DFT results

According to r2SCAN, YPtZn$_{2}$ (Cmcm, #63) has an Im ε$_{inter}$ at ħω = 0.5 eV of 77, an Im ε$_{inter}$ at ħω = 0.75 eV of 46, an Im ε$_{inter}$ at ħω = 1 eV of 36, an Im ε$_{inter}$ at ħω = 1.25 eV of 27, an Im ε$_{inter}$ at ħω = 1.5 eV of 20 and an Im ε$_{inter}$ at ħω = 2 eV of 13.